DFT results

We ran r²SCAN on HSE06 geometries on a Ca–Ta defect pair (Ca_Hf–Ta_Hf) in monoclinic HfO2 (charge -2, spin 1/2, about C1 symmetry, nucleus: Ta with 7 O at 1.96 to 2.26 Å, part of the defect and with the most spin) (remark: transition-metal guests' couplings missed their lab check; the orbital term is left out, and may be large; the isotropic part lacks core polarization; in a test radical the isotropic part was over 25% off the all-electron value) and found that its axial component b of the ¹⁸¹Ta hyperfine tensor (A∥ = A_iso + 2b) is -58.2 MHz. We ran r²SCAN on HSE06 geometries on La on Zr's site next to Ta on Hf's site in HfZrO4 (Pc) (polar orthorhombic phase, Hf and Zr in alternate (001) planes, charge -1, spin 1/2, about C1 symmetry, nucleus: Ta with 7 O at 1.93 to 2.30 Å, part of the defect and with the most spin) (remark: transition-metal guests' couplings missed their lab check; the orbital term is left out, and may be large; the isotropic part lacks core polarization; in a test radical the isotropic part was over 25% off the all-electron value) and found that its axial component b of the ¹⁸¹Ta hyperfine tensor (A∥ = A_iso + 2b) is -59.0 MHz.